DFT results

We ran HSE06 + SOC on the junction between In0.3125Ga0.6875As0.375Sb0.625 and In0.1875Al0.8125As0.25Sb0.75 (substrate: InAs(001)) and found that its electron barrier from the first layer into the second is 0.834 eV, its hole barrier from the first layer into the second is 0.319 eV, its calculated first layer's gap is 0.308 eV and its calculated second layer's gap is 1.46 eV.

We ran a dielectric-dependent hybrid + SOC on the junction between SrxPb1−xTiO3 (x = 0.5) and SrTiO3 (substrate: SrTiO3(001)) (remark: this method failed a lab check: barrier for electrons) and found that its electron barrier from the first layer into the second is 0.0679 eV.

We ran HSE06 + SOC on the junction between In0.3125Ga0.6875As0.75Sb0.25 and GaAs1−xSbx (x = 0.4375) (substrate: InP(001)) and found that its electron barrier from the first layer into the second is 0.274 eV, its hole barrier from the first layer into the second is -0.0788 eV, its calculated first layer's gap is 0.495 eV and its calculated second layer's gap is 0.690 eV.

We ran HSE06 + SOC on the junction between ZnS1−xTex (x = 0.5) and AlAs (substrate: GaAs0.71P0.29(110)) (remark: this method failed a lab check: barrier for electrons) and found that its electron barrier from the first layer into the second is -0.322 eV.

We ran HSE06 + SOC on the junction between InxGa1−xAs (x = 0.5625) and InxAl1−xAs (x = 0.125) (substrate: In0.9375Al0.0625P(001)) and found that its electron barrier from the first layer into the second is 0.713 eV, its hole barrier from the first layer into the second is 0.399 eV, its calculated first layer's gap is 0.611 eV and its calculated second layer's gap is 1.72 eV.

When the junction between β-(AlxGa1−x)2O3 (x = 0.25) and β-Al1.25In0.25Ga0.5O3 (substrate: β-Ga2O3(−201)) is calculated with a dielectric-dependent hybrid + SOC, the electron barrier from the first layer into the second is 0.443 eV, the calculated first layer's gap is 5.41 eV and the calculated second layer's gap is 5.96 eV.

When the junction between ZnTe and MgS (substrate: ZnSe0.55Te0.45(110)) is calculated with HSE06 + SOC, the electron barrier from the first layer into the second is -0.329 eV, the hole barrier from the first layer into the second is 2.57 eV, the calculated first layer's gap is 1.81 eV and the calculated second layer's gap is 4.05 eV.

We ran a dielectric-dependent hybrid + SOC on the junction between KNbO3 and CaSnO3 (substrate: SrTiO3(001)) (remark: this method failed a lab check: barrier for electrons) and found that its electron barrier from the first layer into the second is 1.52 eV.

When Hg0.6875Cd0.3125Te/Cd0.875Mg0.125Te on CdTe(001) is calculated with HSE06 + SOC, the electron barrier from the first layer into the second is 0.938 eV, the hole barrier from the first layer into the second is 0.407 eV, the calculated first layer's gap is 0.105 eV and the calculated second layer's gap is 1.45 eV.

When the junction between AlP and In0.0625Ga0.9375P0.75Sb0.25 (substrate: GaP(001)) is calculated with HSE06 + SOC, the electron barrier from the first layer into the second is 0.413 eV, the hole barrier from the first layer into the second is -1.40 eV, the calculated first layer's gap is 2.20 eV and the calculated second layer's gap is 1.22 eV.

We ran HSE06 + SOC on the junction between Ge and Si1−xGex (x = 0.28125) (substrate: Si(001)) and found that its electron barrier from the first layer into the second is -0.306 eV, its hole barrier from the first layer into the second is 0.766 eV, its calculated first layer's gap is 0.455 eV and its calculated second layer's gap is 0.915 eV.

When the junction between InxAl1−xAs (x = 0.5) and InxGa1−xAs (x = 0.5625) (substrate: InP(001)) is calculated with HSE06 + SOC, the electron barrier from the first layer into the second is -0.533 eV, the hole barrier from the first layer into the second is -0.296 eV, the calculated first layer's gap is 1.43 eV and the calculated second layer's gap is 0.601 eV.

We ran HSE06 + SOC on In0.9375Ga0.0625As/In0.3125Al0.4375Ga0.25As on In0.625Al0.375As(001) and found that its electron barrier from the first layer into the second is 0.618 eV, its hole barrier from the first layer into the second is 0.220 eV, its calculated first layer's gap is 0.341 eV and its calculated second layer's gap is 1.18 eV.

We ran HSE06 + SOC on the junction between Si and Ge1−xSnx (x = 0.0625) (substrate: Si0.75Ge0.25(001)) and found that its electron barrier from the first layer into the second is 0.508 eV, its hole barrier from the first layer into the second is -1.07 eV, its calculated first layer's gap is 0.961 eV and its calculated second layer's gap is 0.401 eV.

When the junction between GaAs1−xSbx (x = 0.5) and AlAs (substrate: In0.475Al0.525As(001)) is calculated with HSE06 + SOC, the electron barrier from the first layer into the second is 0.0674 eV, the hole barrier from the first layer into the second is 0.840 eV, the calculated first layer's gap is 0.763 eV and the calculated second layer's gap is 1.67 eV.

We ran HSE06 + SOC on the junction between InxGa1−xAs (x = 0.875) and In0.1875Al0.8125As0.4375Sb0.5625 (substrate: In0.84Al0.16As(001)) and found that its electron barrier from the first layer into the second is 1.22 eV, its hole barrier from the first layer into the second is -0.0499 eV, its calculated first layer's gap is 0.345 eV and its calculated second layer's gap is 1.51 eV.

When the junction between LaScO3 and Sr0.5Pb0.5Sn0.5Ge0.5O3 (substrate: LaScO3(001)) is calculated with a dielectric-dependent hybrid + SOC (remark: this method failed a lab check: barrier for electrons), the electron barrier from the first layer into the second is -3.38 eV.

We ran a dielectric-dependent hybrid + SOC on the junction between β-(AlxGa1−x)2O3 (x = 0.25) and β-AlGaO3 (substrate: β-Ga2O3(001)) and found that its electron barrier from the first layer into the second is 0.494 eV, its calculated first layer's gap is 5.39 eV and its calculated second layer's gap is 6.04 eV.

When In0.625Al0.25Ga0.125As/In0.1875Al0.8125As0.8125Sb0.1875 on InP(001) is calculated with HSE06 + SOC, the electron barrier from the first layer into the second is 0.665 eV, the hole barrier from the first layer into the second is 0.101 eV, the calculated first layer's gap is 0.924 eV and the calculated second layer's gap is 1.69 eV.

We ran HSE06 + SOC on the junction between GaAs1−xSbx (x = 0.75) and AlAs (substrate: In0.3Ga0.7As(001)) and found that its electron barrier from the first layer into the second is -0.172 eV, its hole barrier from the first layer into the second is 1.28 eV, its calculated first layer's gap is 0.696 eV and its calculated second layer's gap is 1.81 eV.

When the junction between InxGa1−xAs (x = 0.4375) and In0.25Al0.625Ga0.125As (substrate: In0.25Ga0.75As(001)) is calculated with HSE06 + SOC, the electron barrier from the first layer into the second is 0.682 eV, the hole barrier from the first layer into the second is 0.386 eV, the calculated first layer's gap is 0.747 eV and the calculated second layer's gap is 1.81 eV.

When MgSe/GaAs0.25Sb0.75 on InP(110) is calculated with HSE06 + SOC (remark: this method failed a lab check: barrier for electrons), the electron barrier from the first layer into the second is -0.265 eV.

When In0.875Ga0.125As/Al0.5Ga0.5As0.5Sb0.5 on In0.375Al0.625As(110) is calculated with HSE06 + SOC, the electron barrier from the first layer into the second is 0.991 eV, the hole barrier from the first layer into the second is -0.0294 eV, the calculated first layer's gap is 0.418 eV and the calculated second layer's gap is 1.38 eV.

When the junction between InxGa1−xAs (x = 0.5) and AlP (substrate: Al0.5Ga0.5As(110)) is calculated with HSE06 + SOC, the electron barrier from the first layer into the second is 0.135 eV, the hole barrier from the first layer into the second is 1.13 eV, the calculated first layer's gap is 0.779 eV and the calculated second layer's gap is 2.04 eV.

We ran HSE06 + SOC on the junction between InxGa1−xAs (x = 0.625) and AlAs1−xSbx (x = 0.875) (substrate: InAs(110)) and found that its electron barrier from the first layer into the second is 1.43 eV, its hole barrier from the first layer into the second is -0.0657 eV, its calculated first layer's gap is 0.121 eV and its calculated second layer's gap is 1.49 eV.

When the junction between ZnxCd1−xSe (x = 0.125) and MgSe1−xTex (x = 0.125) (substrate: Zn0.25Cd0.75Se(001)) is calculated with HSE06 + SOC, the electron barrier from the first layer into the second is 1.19 eV, the hole barrier from the first layer into the second is 0.456 eV, the calculated first layer's gap is 1.44 eV and the calculated second layer's gap is 3.08 eV.

When In0.6875Ga0.3125As0.5625P0.4375/In0.4375Al0.5625As on InP(001) is calculated with HSE06 + SOC, the electron barrier from the first layer into the second is 0.512 eV, the hole barrier from the first layer into the second is 0.131 eV, the calculated first layer's gap is 0.884 eV and the calculated second layer's gap is 1.53 eV.

We ran HSE06 + SOC on the junction between Al0.125Ga0.875As0.625Sb0.375 and InxAl1−xAs (x = 0.8125) (substrate: InP(001)) and found that its electron barrier from the first layer into the second is -0.381 eV, its hole barrier from the first layer into the second is 0.323 eV, its calculated first layer's gap is 0.809 eV and its calculated second layer's gap is 0.751 eV.

We ran HSE06 + SOC on the junction between GaAs1−xSbx (x = 0.6875) and AlAs (substrate: In0.235Ga0.765As(110)) and found that its electron barrier from the first layer into the second is 0.0877 eV, its hole barrier from the first layer into the second is 1.38 eV, its calculated first layer's gap is 0.456 eV and its calculated second layer's gap is 1.93 eV.

When the junction between β-(AlxGa1−x)2O3 (x = 0.125) and β-(AlxIn1−x)2O3 (x = 0.75) (substrate: β-Al0.75Ga1.25O3(010)) is calculated with a dielectric-dependent hybrid + SOC, the electron barrier from the first layer into the second is 0.510 eV, the calculated first layer's gap is 5.42 eV and the calculated second layer's gap is 6.18 eV.

When the junction between InxGa1−xAs (x = 0.3125) and InxAl1−xP (x = 0.25) (substrate: In0.25Ga0.75As(001)) is calculated with HSE06 + SOC, the electron barrier from the first layer into the second is 0.314 eV, the hole barrier from the first layer into the second is 0.717 eV, the calculated first layer's gap is 0.809 eV and the calculated second layer's gap is 1.84 eV.

When the junction between CdS1−xTex (x = 0.75) and MgSe (substrate: GaSb(001)) is calculated with HSE06 + SOC, the electron barrier from the first layer into the second is 0.820 eV, the hole barrier from the first layer into the second is 1.51 eV, the calculated first layer's gap is 1.03 eV and the calculated second layer's gap is 3.36 eV.